DFT results

Q: What does PBEsol+DMFT give for PtRuZrSc in F-43m?
A: The long-time d-shell moment in the paramagnet (maximum over sites) is 0.116 μB, the maximum equal-time d-shell moment is 1.473 μB and the quasiparticle mass renormalisation is 1.064.

Q: What does PBEsol+DMFT give for V4SiC2S in P-6m2 (on the lattice of Ti4SiC2S)?
A: The long-time d-shell moment in the paramagnet (maximum over sites) is 0.263 μB, the maximum equal-time d-shell moment is 1.835 μB and the quasiparticle mass renormalisation is 1.279.

Task: estimate the PBEsol+DMFT result for GaRhIrSc in I-4m2.
Answer: long-time d-shell moment in the paramagnet (maximum over sites) 0.030 μB, maximum equal-time d-shell moment 1.186 μB and quasiparticle mass renormalisation 1.044

Task: estimate the PBEsol+DMFT result for Pd2SrGeP in I4mm.
Answer: long-time d-shell moment in the paramagnet (maximum over sites) 0.010 μB, maximum equal-time d-shell moment 0.704 μB and quasiparticle mass renormalisation 1.016

Q: What does PBEsol+DMFT give for ZnVCaF6 in P312 (fixed SrVZnF6 cell)?
A: The long-time d-shell moment in the paramagnet (maximum over sites) is 2.990 μB and the maximum equal-time d-shell moment is 3.017 μB.

Task: estimate the PBEsol+DMFT result for MoGeO2 in R-3m.
Answer: long-time d-shell moment in the paramagnet (maximum over sites) 0.119 μB, maximum equal-time d-shell moment 1.634 μB and quasiparticle mass renormalisation 1.129

Task: estimate the PBEsol+DMFT result for TiRhAg2 in I4/mmm (at 4.5 GPa).
Answer: long-time d-shell moment in the paramagnet (maximum over sites) 0.160 μB, maximum equal-time d-shell moment 1.617 μB and quasiparticle mass renormalisation 1.184

Task: estimate the PBEsol+DMFT result for Ni2In in Fd-3m.
Answer: long-time d-shell moment in the paramagnet (maximum over sites) 0.186 μB, maximum equal-time d-shell moment 1.013 μB and quasiparticle mass renormalisation 1.710